First-principles data

crystal	case	functional	remark	result
H interstitial near the amorphous HfO<sub>2</sub>/amorphous InGaZnO<sub>4</sub> interface	depth of 0.5 Å in amorphous HfO<sub>2</sub> from interface 1, 1 O neighbor(s) in charge state +1, 1 In and 1 Zn neighbor(s) in charge state -1	HISS	one site in one model; one charge is only metastable; the same calculation in HSE06 missed its lab check	(+1/-1) charge transition level above the a-InGaZnO<sub>4</sub> VBM 4.53 eV
single oxygen vacancy with an added NH unit near the amorphous Al<sub>2</sub>O<sub>3</sub>/amorphous InGaZnO<sub>4</sub> heterointerface	0.6 Å deep in a-Al<sub>2</sub>O<sub>3</sub>, measured from interface 1	r2SCAN meta-GGA	one site in one model; the glass itself may hold the carrier; the passivant doesn't stay bonded at the defect; the same calculation in HSE06 missed its lab check	(+1/0) charge transition level above the a-InGaZnO<sub>4</sub> VBM 0.58 eV
vacant O site near the boundary between non-crystalline SiO<sub>2</sub> and non-crystalline InGaZnO<sub>4</sub>	2.2 Å deep in a-InGaZnO<sub>4</sub>, measured from interface 2	r2SCAN meta-GGA	one site in one model; a metastable level in HSE06; the glass itself may hold the carrier; the same calculation in HSE06 missed its lab check	(+1/0) charge transition level above the a-InGaZnO<sub>4</sub> VBM 1.17 eV